Computed values

TM gives the (11-20) surface plane of CaYSeS in R3m (d_slab = 4.0 Å) a N(E) within ~0.2 eV of E_F of 0.928 states/eV per atom. DFT-PBEsol gives the (111) surface of Zr6In2N in Fm-3m (5.1 Å film) (remark: doubtful) a N(E) within ~0.2 eV of E_F of 1.374 states/eV per atom. hybrid DFT (HSE06) predicts that the (100) surface plane of Mg2Rh2Al in P4/mbm (d_slab = 9.4 Å) has a N(E) within ~0.2 eV of E_F of 0.315 states/eV per atom. HSE12s predicts that the (10-10) surface plane of ZrPtSi in P6_3mc (d_slab = 14.6 Å) has a N(E) within ~0.2 eV of E_F of 0.329 states/eV per atom.